DFT results

[r2SCAN] low-density a-InGaZnO4 model with ρ = 5.53 g·cm⁻³, O atom (bonded to 2 Ga and 2 Zn at 1.87 to 2.20 Å), non-defective cell, melt-quench realization 2 (remark: such values missed their lab check; a learned potential made the glass; the sign means little, as η is near 1): nuclear quadrupole coupling constant C_Q of ¹⁷O = 2.84 MHz, EFG asymmetry parameter η = 0.97
[HSE06 on r²SCAN geometries] a-InGaZnO (In:Ga:Zn = 4:2:3), O atom (bonded to 1 In and 3 Zn at 1.95 to 2.19 Å), non-defective cell, melt-quench realization 6 (remark: such values missed their lab check; a learned potential made the glass): nuclear quadrupole coupling constant C_Q of ¹⁷O = -1.18 MHz
[HSE06 on r²SCAN geometries] In2O3 (amorphous), O atom (bonded to 4 In; 3.83 Å from the defect) at an O vacancy holding two H (charge +2; as one H on metal and a hydroxyl; the missing O was bonded to 4 In; nearest metals In at 2.1 Å, In at 2.5 Å, In at 2.8 Å, In at 2.9 Å and In at 3.5 Å) (remark: such values missed their lab check; a learned potential made the glass): nuclear quadrupole coupling constant C_Q of ¹⁷O = -1.85 MHz
[HSE06 on r²SCAN geometries] a-InGaZnO (In:Ga:Zn = 1:2:1), O atom (bonded to 1 In, 2 Ga and 1 Zn; 2.48 Å from the defect) at an O vacancy holding one H (charge +1; as H on metal; the missing O was bonded to 1 Ga and 3 Zn; nearest metals Zn at 1.7 Å, Zn at 1.9 Å, Zn at 2.1 Å, Ga at 2.7 Å and In at 3.5 Å) (remark: such values missed their lab check; a learned potential made the glass; the sign means little, as η is near 1): nuclear quadrupole coupling constant C_Q of ¹⁷O = -2.47 MHz
[r2SCAN] a-InGaZnO (In:Ga:Zn = 1:3:2), O atom (bonded to 2 Ga and 1 Zn; 2.69 Å from the defect) at interstitial H (charge -1; as H on metal; nearest metals Ga at 1.5 Å, Zn at 2.5 Å, In at 2.5 Å, Ga at 3.0 Å and Zn at 3.4 Å) (remark: such values missed their lab check; a learned potential made the glass; usually not the lowest form at this charge): nuclear quadrupole coupling constant C_Q of ¹⁷O = 3.38 MHz, EFG asymmetry parameter η = 0.15
[HSE06 on r²SCAN geometries] a-InGaZnO (In:Ga:Zn = 2:1:2), O atom (bonded to 2 In, 1 Ga and 1 Zn at 1.90 to 2.40 Å), non-defective cell, melt-quench realization 3 (remark: such values missed their lab check; a learned potential made the glass): nuclear quadrupole coupling constant C_Q of ¹⁷O = 1.05 MHz
[LAK on r²SCAN geometries] a-InGaZnO (In:Ga:Zn = 3:1:1), O atom (bonded to 3 In and 1 Zn; 2.93 Å from the defect) at an O vacancy holding one H (charge -1; as H on metal; the missing O was bonded to 2 In and 1 Ga; nearest metals Ga at 1.9 Å, In at 2.2 Å, In at 2.5 Å, In at 3.5 Å and In at 3.7 Å) (remark: such values missed their lab check; a learned potential made the glass; it may ionize in a larger cell; metals trap two of the electrons, and in HSE06 such forms are almost never as stable as charge +1): nuclear quadrupole coupling constant C_Q of ¹⁷O = 3.14 MHz
[r2SCAN] amorphous oxide of Ga and Zn in the atomic ratio 5:1, O atom (bonded to 3 Ga; 3.20 Å from the defect) at an O vacancy (charge 0; the missing O was bonded to 2 Ga and 2 Zn; nearest metals Zn at 1.6 Å, Ga at 1.6 Å, Zn at 2.2 Å, Ga at 2.3 Å and Ga at 3.2 Å) (remark: such values missed their lab check; a learned potential made the glass; the sign means little, as η is near 1): nuclear quadrupole coupling constant C_Q of ¹⁷O = 5.23 MHz, EFG asymmetry parameter η = 0.99
[HSE06 on r²SCAN geometries] a-InGaZnO (In:Ga:Zn = 3:1:2), O atom (bonded to 1 In and 2 Zn; 2.72 Å from the defect) at interstitial H (charge -1; as H on metal; nearest metals Zn at 1.7 Å, In at 1.9 Å, Ga at 2.4 Å, Zn at 3.2 Å and In at 3.3 Å) (remark: such values missed their lab check; a learned potential made the glass; usually not the lowest form at this charge): nuclear quadrupole coupling constant C_Q of ¹⁷O = 4.90 MHz
[HSE06 on r²SCAN geometries] a-InGaZnO (In:Ga:Zn = 1:1:2), O atom (bonded to 2 In and 2 Zn at 1.92 to 2.22 Å), non-defective cell, melt-quench realization 5 (remark: such values missed their lab check; a learned potential made the glass): nuclear quadrupole coupling constant C_Q of ¹⁷O = -2.35 MHz
[LAK on r²SCAN geometries] amorphous oxide of In and Zn in the atomic ratio 5:1, O atom (bonded to 3 In and 1 Zn; 1.85 Å from the defect) at interstitial H (charge +1; as a hydroxyl; nearest metals In at 2.4 Å, Zn at 2.5 Å, In at 2.6 Å, Zn at 2.9 Å and In at 3.2 Å) (remark: such values missed their lab check; a learned potential made the glass): nuclear quadrupole coupling constant C_Q of ¹⁷O = 1.55 MHz
[LAK on r²SCAN geometries] amorphous oxide of Ga and Zn in the atomic ratio 1:2, O atom (bonded to 2 Ga and 1 Zn; 3.53 Å from the defect) at interstitial H (charge +1; as a hydroxyl; nearest metals Ga at 2.4 Å, Zn at 2.5 Å, Zn at 2.6 Å, Ga at 2.8 Å and Zn at 3.1 Å) (remark: such values missed their lab check; a learned potential made the glass): nuclear quadrupole coupling constant C_Q of ¹⁷O = 5.40 MHz
[HSE06 on r²SCAN geometries] amorphous In-Ga-Zn oxide (In:Ga:Zn = 2:3:1), O atom (bonded to 1 In, 1 Ga and 1 Zn; to 1 In, 2 Ga and 1 Zn without the defect; 3.50 Å from the defect) at interstitial H (charge -1; as a hydroxyl; nearest metals Ga at 2.5 Å, Ga at 2.6 Å, Ga at 2.6 Å, In at 2.9 Å and In at 2.9 Å) (remark: such values missed their lab check; a learned potential made the glass; it may ionize in a larger cell; metals trap two of the electrons, and in HSE06 such forms are almost never as stable as charge +1): nuclear quadrupole coupling constant C_Q of ¹⁷O = 2.78 MHz
[LAK on r²SCAN geometries] a-InGaZnO (In:Ga:Zn = 2:2:1), O atom (bonded to 3 In; 3.75 Å from the defect) at interstitial H (charge -1; as a hydroxyl; nearest metals Zn at 2.6 Å, In at 2.7 Å, In at 2.8 Å, In at 3.0 Å and Ga at 3.2 Å) (remark: such values missed their lab check; a learned potential made the glass; metals trap two of the electrons, and in HSE06 such forms are almost never as stable as charge +1; includes a lasting rearrangement of the glass): nuclear quadrupole coupling constant C_Q of ¹⁷O = 4.89 MHz
[r2SCAN] a-InGaZnO (In:Ga:Zn = 2:1:1), O atom (bonded to 2 In and 1 Ga at 1.86 to 2.16 Å), non-defective cell, melt-quench realization 1 (remark: such values missed their lab check; a learned potential made the glass): nuclear quadrupole coupling constant C_Q of ¹⁷O = 5.07 MHz, EFG asymmetry parameter η = 0.26
[r2SCAN] a-InGaZnO (In:Ga:Zn = 4:1:1), O atom (bonded to 4 In; 2.65 Å from the defect) at an O vacancy holding one H (charge -1; as H on metal; the missing O was bonded to 2 In and 1 Ga; nearest metals In at 1.7 Å, In at 1.8 Å, In at 2.1 Å, In at 3.0 Å and In at 3.6 Å) (remark: such values missed their lab check; a learned potential made the glass; it may ionize in a larger cell; metals trap two of the electrons, and in HSE06 such forms are almost never as stable as charge +1): nuclear quadrupole coupling constant C_Q of ¹⁷O = 1.96 MHz, EFG asymmetry parameter η = 0.56
[HSE06 on r²SCAN geometries] amorphous Ga-Zn oxide (Ga:Zn = 1:5), O atom (bonded to 1 Ga and 3 Zn; 3.07 Å from the defect) at interstitial H (charge -1; as H on metal; nearest metals Zn at 1.6 Å, Zn at 1.8 Å, Zn at 2.6 Å, Ga at 2.9 Å and Zn at 3.2 Å) (remark: such values missed their lab check; a learned potential made the glass; usually not the lowest form at this charge): nuclear quadrupole coupling constant C_Q of ¹⁷O = -3.13 MHz
[r2SCAN] a-InGaZnO (In:Ga:Zn = 1:3:6), O atom (bonded to 1 Ga and 3 Zn; 2.89 Å from the defect) at an O vacancy (charge 0; the missing O was bonded to 1 Ga and 3 Zn; nearest metals Zn at 2.1 Å, Zn at 2.1 Å, Zn at 2.5 Å, Ga at 2.6 Å and Ga at 3.1 Å) (remark: such values missed their lab check; a learned potential made the glass): nuclear quadrupole coupling constant C_Q of ¹⁷O = 3.65 MHz, EFG asymmetry parameter η = 0.84